First-principles data

We ran HSE on As_C-As_C in cubic diamond (C) (remark: As_C–As_C(0) is lower with its parts further apart) and found that its binding energy E_b (neutral defects, positive means attraction) is -0.37 eV.
When MnFeCo2P2 (space group Pmc21, No. 26) is calculated with r2SCAN with spin–orbit coupling, the magnetocrystalline anisotropy K is 0.40 MJ/m³, the magnetocrystalline energy is 0.055 meV per magnetic atom, the anisotropy field is 1.1 T, the magnetic hardness parameter √(K/(μ₀M_s²)) is 0.78 and the theoretical maximum energy product is 163 kJ/m³.
When MgZr2Pt (space group P4mm) is calculated with r²SCAN, the platinum electric field gradient (V_zz) is -16.0 ×10²¹ V/m² and the EFG asymmetry parameter η at the Pt site is 0.00.
We ran r²SCAN on BaZn2(PO4)2 (space group P21/c) (at 300 K) and found that its four-phonon share of heat-carrying phonon scattering in per cent is 7 and its coherences' conductivity κ_C as a percentage of total lattice thermal conductivity is 21.
When Al on Hf's site in BaHfSi3O9 (space group P-6c2) (in the growth that favours it most) is calculated with r2SCAN with HSE06 band edges (remark: further charges may be stable), the formation energy ΔE_f with the Fermi level at the center of the bandgap is 0.26 eV.
When SrLaPt (space group P4/mmm, No. 123) is calculated with r²SCAN, the platinum electric field gradient (V_zz) is -23.1 ×10²¹ V/m² and the EFG asymmetry parameter η at the Pt site is 0.00.
When recoil-free γ-ray resonance absorption by gold-197 in La2Pd3AuSn2 (space group P3m1, No. 156) is calculated with r²SCAN, the quadrupolar splitting for Au is -0.24 mm/s, the gold electric field gradient (V_zz) is -2.27 ×10²¹ V/m² and the EFG asymmetry parameter η at the Au site is 0.00.
We ran r2SCAN+rVV10 on RbAuTe (space group Pmma) and found that its Au NQCC (absolute value) is 553 MHz and its highest NQR transition frequency for Au is 287 MHz.
When BaMg2PtAl (space group P4/mmm, No. 123) is calculated with r²SCAN, the platinum electric field gradient (V_zz) is -7.93 ×10²¹ V/m² and the EFG asymmetry parameter η at the Pt site is 0.00.
We ran HSE06 with spin–orbit coupling on p-type carriers in Ba2SrBN3 (space group P4/mmm, No. 123) and found that its Seebeck coefficient at 600 K and a carrier concentration of 1e+18 cm⁻³ is 738 uV/K, its Seebeck coefficient at 600 K and a carrier concentration of 1e+19 cm⁻³ is 540 uV/K, its Seebeck coefficient at 600 K and a carrier concentration of 1e+20 cm⁻³ is 345 uV/K and its Seebeck coefficient at 600 K and a carrier concentration of 1e+21 cm⁻³ is 170 uV/K.
When SrGeS2 (space group Pm) is calculated with r²SCAN, the Sr RMS displacement per axis at 298 K is 0.100 Å, the Ge RMS displacement per axis at 298 K is 0.107 Å and the S RMS displacement per axis at 298 K is 0.104 Å.
When V4Ru3Pt2 (space group C2/m) is calculated with r2SCAN with spin–orbit coupling, the magnetocrystalline anisotropy K is 0.69 MJ/m³, the magnetocrystalline energy is 0.27 meV per magnetic atom, the anisotropy field is 8.3 T, the magnetic hardness parameter √(K/(μ₀M_s²)) is 4.46 and the theoretical maximum energy product is 9 kJ/m³.